r²SCAN+rVV10 predicts that the etch step (*Ge)(*GeH)(*Si)SiH + Cl2(g) → (*Ge)(*Si)SiHCl + *GeHCl (Cl2 breaking the Si-Ge dimer bond) on Si₀.₅Ge₀.₅(100)-2×1 capped with one H per dimer atom (bonded neighbors of one Si in the initial state: H (1.49 Å), Si (2.36 Å), Ge (2.40 Å), Ge (2.45 Å), lateral cell area 1.22 nm²) (remark: one random arrangement of the alloy) has a zero-point correction to the activation barrier (from the adsorbed state) of 0.00 eV, a zero-point correction to the transition-state energy (relative to the separated reactants) of 0.00 eV, a zero-point correction to the adsorption energy before reaction of 0 eV and a zero-point correction to the reaction energy (from the separated reactants to the product) of 0.05 eV. r²SCAN+rVV10 gives the reaction H(g) + H* → H2(g) (abstraction by a radical) at a surface C atom on H-covered diamond(001)-2×1 (1.01 nm² cell) a zero-point correction to the activation barrier (from the adsorbed state) of -0.06 eV, a zero-point correction to the transition-state energy (relative to the separated reactants) of -0.05 eV, a zero-point correction to the adsorption energy before reaction of 0.01 eV and a zero-point correction to the reaction energy (from the separated reactants to the separated products) of -0.07 eV. r²SCAN+rVV10 predicts that the etch step *Al + *NH2 + HF(g) + NH3(g) → *Al-F + NH3(g) + NH3(g) (HF turning NH2 into NH3, with NH3 as the proton's relay) on NH₂/NH₃-terminated AlN(0001) (3:1 ratio, all topmost Al sites occupied) (periodic slab with a lateral area of 1.00 nm²) (remark: the polar slab has an unscreened field) has a zero-point correction to the activation barrier (from the adsorbed state) of 0.11 eV, a zero-point correction to the transition-state energy (relative to the separated reactants) of 0.28 eV, a zero-point correction to the co-adsorption energy of both molecules before reaction of 0.17 eV and a zero-point correction to the reaction energy (from the separated reactants to the separated products) of 0.01 eV. r²SCAN+rVV10 predicts that the reaction F* + H* → HF(g) (recombinative desorption) at two neighbouring atoms of a step's edge (C-F and C-H) on 4H-SiC(0001) with bilayer-height steps and H termination away from the reaction site (2.62 nm² slab cell) (remark: other bonds change too; the surface rearranged as it relaxed) has a zero-point correction to the activation barrier of -0.20 eV and a zero-point correction to the reaction energy (to the separated products) of -0.13 eV. r²SCAN+rVV10 gives the ligand transfer F* + NbCl5 → Cl* + NbFCl4, which hands Cl to the added Al atom (originally bonded to 5 F) on α-AlF3(01-12) with one added AlF3 unit (1.92 nm² cell) a zero-point correction to the activation barrier (from the adsorbed state) of -0.02 eV, a zero-point correction to the transition-state energy (relative to the separated reactants) of 0.00 eV, a zero-point correction to the adsorption energy before reaction of 0.03 eV and a zero-point correction to the reaction energy (from the separated reactants to the separated products) of -0.01 eV. r²SCAN+rVV10 predicts that the reaction MoO2Cl* → MoO2* + Cl* (further dissociation; following MoO2Cl2 → MoO2Cl* + Cl*; the grafted Mo is bonded to three Ru of the surface) on Ru(0001) clean surface (1.01 nm² slab cell) has a zero-point correction to the activation barrier of -0.01 eV and a zero-point correction to the reaction energy of 0.00 eV. r²SCAN+rVV10 predicts that the reaction H2O(g) → OH* + H* (dissociative adsorption) at neighbouring atoms of two dimers in one row (bare Ge and bare Ge) on unpassivated, adsorbate-free Ge(001) surface, 2×1 (2.56 nm² slab cell) has a zero-point correction to the activation barrier (from the adsorbed state) of -0.16 eV, a zero-point correction to the transition-state energy (relative to the separated reactants) of -0.07 eV, a zero-point correction to the adsorption energy before reaction of 0.09 eV and a zero-point correction to the reaction energy (from the separated reactants to the product) of -0.02 eV. r²SCAN+rVV10 gives the reaction Hf(NMe2)4 → Hf(NMe2)3* + NMe2* (dissociative adsorption) on bare GaN(10-10) (0.99 nm² cell) (remark: crowded by its periodic images; other bonds change too) a zero-point correction to the activation barrier (from the adsorbed state) of -0.02 eV and a zero-point correction to the transition-state energy (relative to the separated reactants) of -0.03 eV. r²SCAN+rVV10 gives the reaction GeH4(g) + Cl* → H* + GeH3Cl(g) (exchange with a surface group; the two bonds swap partners) at a surface Si atom on strained Si(001)-2x1:Cl (+3.0% in-plane, negative for compression) (2.51 nm² slab cell) a zero-point correction to the activation barrier (from the adsorbed state) of 0.00 eV, a zero-point correction to the transition-state energy (relative to the separated reactants) of 0.01 eV, a zero-point correction to the adsorption energy before reaction of 0.01 eV and a zero-point correction to the reaction energy (from the separated reactants to the separated products) of 0.03 eV. r²SCAN+rVV10 predicts that the ligand transfer Cl* + H(Me2amd) → Me2amd* + HCl (Me2amd = N,N'-dimethylacetamidinate), which hands Me2amd to a top Mg atom (originally bonded to 5 Cl) on MgCl₂ (101̄4) (lateral cell area of 1.56 nm²) (remark: the saddle may be that of another motion) has a zero-point correction to the activation barrier (from the adsorbed state) of -0.17 eV and a zero-point correction to the transition-state energy (relative to the separated reactants) of -0.11 eV. r²SCAN+rVV10 gives the reaction O-H* + O-AlCl2* → (O)2AlCl* + HCl (later ligand exchange; following O-H* + AlCl3 → O-AlCl2* + HCl; the grafted Al is bonded to one O and one OH of the surface) on amorphous SiO₂ surface bearing 4.1 OH groups per nm² (1.45 nm² slab cell) (remark: one patch of a glass that a learned potential made) a zero-point correction to the activation barrier of -0.09 eV. r²SCAN+rVV10 predicts that the etch step CHF3(g) → CHF (on 1 N) + 2 F (each on 1 Si), with the surface's Si-N parted (CHF3 breaking its C-F bond) on clean β-Si₃N₄(0001) surface (periodic slab with a lateral area of 1.50 nm²) (remark: the surface is metastable, as it has a lower form) has a zero-point correction to the activation barrier (from the start of the path) of -0.05 eV, a zero-point correction to the transition-state energy (relative to the separated reactants) of -0.03 eV and a zero-point correction to the reaction energy (from the separated reactants to the product) of 0.00 eV. r²SCAN+rVV10 predicts that the reaction O-H* + InMe3 → O-InMe2* + CH4 (first ligand exchange) on hydroxylated monoclinic ZrO2(-111), with 4.5 bridging OH per nm² (1.33 nm² cell) has a zero-point correction to the activation barrier (from the adsorbed state) of -0.13 eV, a zero-point correction to the transition-state energy (relative to the separated reactants) of -0.06 eV and a zero-point correction to the reaction energy (from the separated reactants to the separated products) of 0.03 eV. r²SCAN+rVV10 gives the reaction O-H* + HfCl4 → O-HfCl3* + HCl (first ligand exchange) on GaAs(110) surface terminated by one OH per top-layer Ga and one H per top-layer As (1.35 nm² slab cell) a zero-point correction to the activation barrier (from the adsorbed state) of -0.14 eV, a zero-point correction to the transition-state energy (relative to the separated reactants) of -0.08 eV, a zero-point correction to the adsorption energy before reaction of 0.06 eV and a zero-point correction to the reaction energy (from the separated reactants to the separated products) of -0.08 eV. r²SCAN+rVV10 predicts that the ligand transfer F* + Si(CH3)4 → CH3* + SiF(CH3)3, which hands CH3 to a top Al atom (originally bonded to 2 O and 2 F) on amorphous Al₂O₃ film surface carrying 7.2 fluorine atoms per nm² (lateral cell area of 1.11 nm²) (remark: one patch of a glass that a learned potential made; the surface is metastable, as it has a lower form) has a zero-point correction to the activation barrier (from the adsorbed state) of -0.03 eV, a zero-point correction to the transition-state energy (relative to the separated reactants) of -0.01 eV and a zero-point correction to the adsorption energy before reaction of 0.02 eV. r²SCAN+rVV10 predicts that the reaction RuCp2 → C10H9Ru* + H* (dissociative adsorption) on Pt(111) clean surface (1.07 nm² slab cell) (remark: its electronic state is in doubt; the saddle covers only a later part of the step) has a zero-point correction to the activation barrier (from the start of the path) of -0.06 eV and a zero-point correction to the transition-state energy (relative to the separated reactants) of -0.22 eV. r²SCAN+rVV10 gives the ligand transfer O* + SO2Cl2 → O-SO2Cl* + Cl*, which hands Cl to a top Ti atom (originally bonded to 5 O) on bare rutile TiO2(110) (1.15 nm² cell) (remark: sensitive to the slab's thickness) a zero-point correction to the activation barrier (from the adsorbed state) of -0.05 eV, a zero-point correction to the transition-state energy (relative to the separated reactants) of -0.02 eV, a zero-point correction to the adsorption energy before reaction of 0.03 eV and a zero-point correction to the reaction energy (from the separated reactants to the product) of 0.05 eV. r²SCAN+rVV10 predicts that the reaction SiH2Cl2(g) → SiH2Cl* + Cl* (dissociative adsorption) at the two atoms of one dimer (bare Si and bare Si) on H-terminated Si(001)-(2×1) apart from the reaction site, with one Sn atom in the nearest equivalent top-layer site not bonded to the reaction site (2.36 nm² slab cell) has a zero-point correction to the activation barrier (from the adsorbed state) of -0.01 eV, a zero-point correction to the transition-state energy (relative to the separated reactants) of 0.00 eV, a zero-point correction to the adsorption energy before reaction of 0.01 eV and a zero-point correction to the reaction energy (from the separated reactants to the product) of 0.02 eV. r²SCAN+rVV10 gives the reaction AsH3(g) → AsH2* + H* (dissociative adsorption) at the two atoms of one dimer (bare Si and bare Si) on clean Si(001)-2×1, with one Ga atom just under the site (2.36 nm² cell) (remark: the adsorbed state is at another site) a zero-point correction to the activation barrier (from the adsorbed state) of -0.08 eV and a zero-point correction to the adsorption energy before reaction of 0.07 eV. r²SCAN+rVV10 gives the reaction SiMe3(NMe2) → SiMe3* + NMe2* (dissociative adsorption) on Pd(111) clean surface (1.05 nm² slab cell) (remark: r2SCAN+rVV10's magnetism here may be an artefact) a zero-point correction to the activation barrier (from the adsorbed state) of -0.04 eV, a zero-point correction to the transition-state energy (relative to the separated reactants) of -0.06 eV, a zero-point correction to the adsorption energy before reaction of -0.02 eV and a zero-point correction to the reaction energy (from the separated reactants to the product) of -0.06 eV. r²SCAN+rVV10 gives the reaction NMe2* + H* → HNMe2 (ligand's removal by adsorbed hydrogen; following HNMe2 → NMe2* + H*) on Rh(111) clean surface (0.99 nm² slab cell) (remark: r2SCAN+rVV10's magnetism here may be an artefact) a zero-point correction to the activation barrier of -0.10 eV and a zero-point correction to the reaction energy (to the separated products) of 0.15 eV. r²SCAN+rVV10 gives the reaction CH3* + H* → CH4(g) (recombinative desorption) at two bonded surface atoms (Ga-CH3 and N-H) on otherwise adsorbate-free Al₀.₂₅Ga₀.₇₅N(101̄0) surface (1.29 nm² slab cell) (remark: one random arrangement of the alloy) a zero-point correction to the activation barrier of -0.14 eV and a zero-point correction to the reaction energy (to the separated products) of -0.07 eV. r²SCAN+rVV10 gives the ligand transfer F* + AlCl3 → Cl* + AlFCl2, which hands Cl to a top Zn atom (originally bonded to 4 F and 1 O) on fluorinated wurtzite ZnO(10-10), with 11.9 F per nm² (1.34 nm² cell) (remark: other bonds change too; the surface is metastable, as it has a lower form) a zero-point correction to the activation barrier (from an intermediate) of 0.02 eV, a zero-point correction to the transition-state energy (relative to the separated reactants) of 0.05 eV and a zero-point correction to the reaction energy (from the separated reactants to the separated products) of 0.00 eV. r²SCAN+rVV10 predicts that the ligand transfer F* + SiCl4 → Cl* + SiFCl3, which hands Cl to the added Zr atom (originally bonded to 6 F) on β-ZrF₄(100) plus one ZrF₄ formula unit (lateral cell area of 1.54 nm²) has a zero-point correction to the activation barrier (from the adsorbed state) of 0.01 eV, a zero-point correction to the transition-state energy (relative to the separated reactants) of 0.03 eV, a zero-point correction to the adsorption energy before reaction of 0.02 eV and a zero-point correction to the reaction energy (from the separated reactants to the separated products) of 0.01 eV.